DFT results

polar Pca2₁ phase of Hf₀.₅Zr₀.₅O₂ with 6.25 cat.% Sb and compensating vacancies on 1.56% of O sites, stress-free, one quasi-random Hf15Zr15Sb2O63 cell | HSE06 hybrid DFT | ⟨ε^S⟩, static relative permittivity: 24.0 | ε_11^S (static, a = long axis): 21.7 | constant-strain static dielectric constant, b-axis component: 25.2 | clamped static relative permittivity along the polar axis c: 25.0
iridium acetylacetonate Ir(acac)3 on iridium (111) precovered with silicon at 15.5 atoms/nm², 1.61 nm² cell, acac: acetylacetonate | rev-vdW-DF2 (remark: this method missed its lab check on clean surfaces) | ΔE_ads (negative for stable adsorption): -0.70 eV
low-density a-InGaZnO₄ model with ρ = 5.53 g·cm⁻³, Ga atom (bonded to 4 O at 1.83 to 1.98 Å), defect-free, quenched sample 6 | r2SCAN with semicore states (remark: such values missed their lab check; a learned potential made the glass) | nuclear quadrupole coupling constant C_Q of ⁷¹Ga: 22.4 MHz
gas-phase abstraction Ru(cymene)(tmm) + H → Ru(cyclo[C(C(CH3)2)CHCHC(CH3)CHCH])(tmm) + H2, cymene: p-cymene, tmm: trimethylenemethane | PW6B95-D3(BJ)//ωB97X-D3(BJ) (remark: the same calculation in ωB97M-V missed its lab check on transition metals' reaction enthalpies) | ΔH_rxn at 298 K: -77.2 kJ/mol
gaseous Mg(NMe2)(OH), name: (dimethylamido)(hydroxo)magnesium | ωB97M-V//ωB97X-D3(BJ) (remark: not checked against measurements; a structure keeps a stray imaginary mode) | adiabatic ionisation potential (AIP): 7.34 eV
a single Ag adatom on bare TiN(111), ending in Ti | rev-vdW-DF2 (remark: the same calculation in r2SCAN+rVV10 missed its lab check on barriers; the program warned about an electronic state) | adatom migration barrier for hopping in the most favourable direction: 0.082 eV
amorphous InGaZnO_x (In/Ga/Zn molar ratio 1/1/2), Zn atom (bonded to 4 O; 3.95 Å from the defect) at an O vacancy (charge +2; the missing O was bonded to 3 In and 1 Zn; nearest metals In at 2.1 Å, In at 2.2 Å, Zn at 2.4 Å, In at 2.8 Å and Zn at 3.5 Å) | LAK on r2SCAN geometries (remark: such values missed their lab check; a learned potential made the glass; includes a lasting rearrangement of the glass) | ⁶⁷Zn NQCC (C_Q): 19.2 MHz
Pt₅GaP (P4/mmm), r2SCAN structure | r2SCAN + spin-orbit coupling + Boltzmann transport with a constant mean free path (remark: the same calculation in r2SCAN missed its lab check; the lattice has imaginary phonons at 295 K in one or more functionals) | apparent Hall density at T = 295 K based on the magnitude of the average R_H: 2.54 ×10²² cm⁻³ | Hall mobility per nanometre of carrier mean free path (T = 295 K): 0.600 cm²/Vs
bond-breaking step RhCl(CO)₂* → Rh(CO)₂* + chlorine adatom on rhodium (111) with a preadsorbed CH₃ density of 6.0 nm⁻², 1.01 nm² cell | harmonic transition-state theory on RPBE//rev-vdW-DF2 (remark: the layer rearranges into a higher form than its reference, and a lower one may exist; the search may have missed a lower arrangement of the layer; may be too fast, as any rise to the separated fragments isn't counted) | log10 k_f(200 °C) in s⁻¹: 9.8 | log10 k_f(300 °C) in s⁻¹: 10.4 | log10 k_f(400 °C) in s⁻¹: 10.9 | log10 of the unblocked reaction probability per gas-surface encounter at 300 °C (no blocking by the layer): -0.2
W(110) (clean surface), C atom (in CH3; bonded to 3 H, and to 3 W of the surface) of the adsorbed product of the step AlMe3 → AlMe2* + Me*, coverage 0.88 per nm² | r2SCAN+rVV10 (remark: the product may have lower forms) | bond distance R(C–H): 1.12 angstrom | minimum C–W bond distance to the substrate: 2.28 angstrom | max. C-W bond length (adsorbate-substrate): 2.42 angstrom | height relative to the topmost heavy atom of the surface before adsorption: 1.7 angstrom
amorphous InGaZnO_x (In/Ga/Zn molar ratio 2/2/1), O atom (bonded to 3 In at 2.06 to 2.10 Å), defect-free, quenched sample 1 | r2SCAN meta-GGA (remark: such values missed their lab check; a learned potential made the glass) | ¹⁷O QCC (C_Q): 4.92 MHz | EFG asymmetry parameter η: 0.40
Al(dmap)(CH3)2 adsorbed on Ni(111), dmap: 1-dimethylamino-2-propoxide | RPBE//rev-vdW-DF2 (remark: the same calculation in rev-vdW-DF2 missed its lab check) | ΔE_ads (negative for stable adsorption): 0.41 eV | ΔE_form, energy zero set by solid Al and CH₄, H₂O, NH₃ and H₂ gases: 6.22 eV
AlSb (F-43m), Be on Al's site, in the growth that favours it most, with chemical potentials relative to the elements of 0 eV for Be and -0.48 eV for Al | r2SCAN+rVV10 with HSE06 band edges (remark: not checked against measurements) | formation energy at the VBM for charge state -1: 0.97 eV | E_form (E_F at midgap): 0.09 eV
Si(100)-(2×1), with one H on each dimer atom, C atom (in C6H18N3Zr; bonded to 3 H and N; one of 6 alike) of the adsorbed product of the step Si-H* + Zr(NMe2)4 → Si-Zr(NMe2)3* + HNMe2, coverage 0.85 per nm² | r2SCAN+rVV10 (remark: the product may have lower forms) | shortest C–H bond length: 1.09 angstrom | longest C–H bond length: 1.10 angstrom | bond distance R(C–N): 1.44 angstrom | height relative to the topmost heavy atom of the surface before adsorption: 4.8 angstrom
Cl adatom on free-standing penta-PdSe₂ monolayer | rev-vdW-DF2 (remark: not checked against measurements) | binding energy of the free neutral atom to the sheet (positive if bound): 1.62 eV
CrB-type calcium monosilicide, (011) top surface, current in that plane and perpendicular to [100], single crystal with fully diffuse surfaces | r2SCAN + a Boltzmann size-effect model (remark: not checked against measurements; its bulk resistivity comes from a calculation that missed its lab check) | thin-film resistivity at 295 K and 5 nm thickness: 124 μΩ cm | thin-film resistivity at 295 K and 10 nm thickness: 93.7 μΩ cm | thin-film resistivity at 295 K and 20 nm thickness: 76.8 μΩ cm
a-Al₂O₃ between two Mo(110) contacts (6.2 extra O/nm²), O atom (bonded to 4 Al at 1.82 to 2.14 Å; 4.4 Å into the amorphous Al2O3 from the electrode's outer plane) in a stack | PBEsol ΔSCF on r2SCAN geometries (remark: atoms' shifts narrowly missed their lab check; one small model of the interface; the stack has a lower, rebuilt form; the oxide's binding energies are probably too high) | oxygen 1s photoelectron binding energy E_b below the Fermi level, calibrated to one experimental reference line: 533.11 eV
gas-phase dissociative electron attachment e⁻ + SbMe2(NHMe) → SbMe(NHMe)⁻ + CH3 | B2GP-PLYP-D3(BJ)//ωB97X-D3(BJ) (remark: not checked against measurements) | thermodynamic threshold energy at 0 K: 1.56 eV
D022 Al3Ti (I4/mmm), (111) top surface, current in that plane and perpendicular to [1-10], single crystal with fully diffuse surfaces, D022 structure | r2SCAN + a Boltzmann size-effect model (remark: not checked against measurements; its bulk resistivity comes from a calculation that missed its lab check) | line resistivity at 295 K (5 nm CD, aspect ratio 1): 38.3 μΩ cm | line resistivity at 295 K (10 nm CD, aspect ratio 1): 24.1 μΩ cm | line resistivity at 295 K (20 nm CD, aspect ratio 1): 16.9 μΩ cm
the gas-phase dissociative ionization e⁻ + NbO(OH)3 → Nb(OH)3⁺ + O + 2 e⁻ | ωB97M-V//ωB97X-D3(BJ) (remark: not checked against measurements) | thermodynamic threshold energy at 0 K: 14.02 eV
gas-phase dissociative ionization e⁻ + Nb(NtBu)H → NbH⁺ + NtBu + 2 e⁻ | r2SCAN-D4//ωB97X-D3(BJ) (remark: not checked against measurements) | thermodynamic threshold energy at 0 K: 12.51 eV
single rhodium adatom at a close-packed step of Cu(100) | transition-state theory on RPBE with r2SCAN+rVV10's prefactor (remark: the same calculation in r2SCAN+rVV10 missed its lab check on barriers; the adatom is metastable, as it's lower once it enters or rearranges the surface) | per-path rate constant for adatom hopping on the terrace at 25 °C: 0.010 s⁻¹ | per-path rate constant for adatom hopping on the terrace at 100 °C: 8.6 s⁻¹ | per-path rate constant for adatom hopping on the terrace at 250 °C: 19000 s⁻¹ | per-path rate constant for adatom hopping on the terrace at 400 °C: 1.4e+06 s⁻¹
β-Ga2O3 (C2/m) with Ti on 8.33% of the Ga sites (3.2×10²¹ cm⁻³), periodic array of neutral dopants, site beside 6 O, at the undoped r2SCAN lattice, no spin-orbit coupling | TASK on r2SCAN geometries (remark: not checked against measurements) | calculated mean in-gap impurity-band position ⟨E_IB⟩ − E_VBM (majority spin): 3.88 eV | calculated in-gap impurity band minimum above the VBM (majority spin): 3.79 eV | calculated energy above E_v of the top of the majority-spin impurity band in the band gap: 3.95 eV | occupied fraction of the impurity-derived majority-spin gap states: 100 % | degree of localisation on Ti of the majority-spin impurity band in the gap: 89 % | total projected weight on Ti's neighbors of the in-gap impurity states in the majority spin channel: 5 %
amorphous Al₂O₃ with 7.2 OH per 100 Å² of surface, reaction O-H* + Mo(MeCp)(CO)2(NO) → O-Mo(CO)2(NO)* + MeCpH (Mo(MeCp)(CO)2(NO) = dicarbonyl(methylcyclopentadienyl)(nitrosyl)molybdenum) at a full inhibitor layer of (dimethylamino)trimethylsilane (bound by SiMe3(NMe2) + H* → SiC3H9* + C2H7N; 2.7 per nm²), less one molecule per cell,, 1.11 nm² cell | optB88-vdW//r2SCAN+rVV10 (remark: not checked against measurements; one patch of a glass that a learned potential made; the slab has a lower form) | reaction energy from the separated reactants to the adsorbed products: 0.01 eV | overall reaction energy, separated reactants to separated products: 0.71 eV
phosphorus-doped SnO₂ (space group P42/mnm) with 6.25% of the tin substituted (1.7×10²¹ dopant atoms/cm³), periodic array of neutral dopants, at the undoped r2SCAN lattice, no spin-orbit coupling | TASK on r2SCAN geometries (remark: the same calculation in HSE06 missed its lab check) | electron optical effective mass: 0.456 m_0 | intraband plasma frequency: 2.28 eV
SiH₂Cl(ads) → SiHCl(ads) + H(ads) on Si-terminated tetragonal MoSi₂(112) | harmonic transition-state theory on r2SCAN+rVV10//rev-vdW-DF2 (remark: the same calculation in rev-vdW-DF2 missed its lab check on barriers; no saddle, as the path falls straight to the products) | log10 k_f(200 °C) in s⁻¹: 8.2 | log10 k_f(300 °C) in s⁻¹: 8.9 | log10 k_f(400 °C) in s⁻¹: 9.3 | log₁₀(k_−1/s⁻¹), reverse step, per site with θ = 1 for each reacting adsorbate, T = 300 °C: 5.5
initially bare Pd(110), after adsorbing 7.0 Cl per nm², removal of one surface atom as PdCl2(g), 0.86 nm² cell | rev-vdW-DF2//r2SCAN+rVV10 (remark: not checked against measurements; an upper bound; its electronic state is in doubt; r2SCAN+rVV10's magnetism here may be an artefact) | energy cost of removal at the easiest site found, with any ligands abstracted from the surface: 4.22 eV
α-cristobalite SiO2(101) with 4.9 NH2 per nm², band of the N-H stretch of NH2 bonded to Hf and Si (the lower in wavenumber of 2 such; one mode per cell) at the reacting site after the step N-H* + HfCl4 → N-HfCl3* + HCl, 1.6 nm² cell | HSE06-D3(BJ) (remark: one of several forms of this termination; the product may have lower forms) | average length of the bonds undergoing the stretching vibration: 1.021 angstrom
Ti₂Ag (I4/mmm), r2SCAN structure | HSE06 hybrid DFT | a-axis ρ₀λ figure of merit in the constant-mean-free-path approximation: 18.8 ×10⁻¹⁶ Ω m² | product of bulk resistivity and electron mean free path for current along c, with constant mean free path: 11.6 ×10⁻¹⁶ Ω m² | resistivity × mean free path (constant MFP, based on direction-averaged conductivity): 15.6 ×10⁻¹⁶ Ω m²
single W adatom on Ru(0001) with Mn in a quarter of its top layer | DFT (PBEsol) (remark: the same calculation in r2SCAN+rVV10 missed its lab check on metal adatoms; the added element's arrangement is assumed) | adatom adsorption energy E_ads (gas-phase atom as zero, negative if bound): -7.803 eV
non-crystalline Si₃N₄ with 4.3 surface NH₂ and 4.3 surface NH per square nanometer, reaction FC6H4NH2 → C6H5FN* + H* (by N-H scission, opening one of the surface's Si-N bonds), 1.16 nm² cell | HSE06-D3(BJ)//r2SCAN+rVV10 (remark: r2SCAN+rVV10 missed its lab check on barriers; a lower path may exist; its edge-sharing tetrahedra may be unusually reactive; one patch of a glass that a learned potential made; the adsorbed and transition states count from slightly different forms of the surface; the slab has a lower form) | activation barrier relative to the adsorbed state: 1.58 eV
perovskite SrTiO3 with 4 Y for Sr and 4 Al for Ti in 8 formula units, one quasi-random cell, stress-free, space group P1 | r2SCAN+rVV10 (remark: not checked against measurements) | average bond length d_av of Al: 1.913 angstrom | shortest bond distance involving aluminum: 1.886 angstrom | ECN of Al: 6 | Δr_max(Al) from the ideal site: 0.03 angstrom | Δr_max(O) from the ideal site: 0.57 angstrom